Task: estimate the r2SCAN+rVV10 result for a (02-21)-oriented surface of Rh3AsSe7 in R3, rhombohedral (remark: may be polar).
Answer: surface energy 1.16 J/m^2

Q: What does DFT (PBEsol) give for the (101) surface of IrGe in Pnma?
A: The surface energy is 1.83 J/m^2.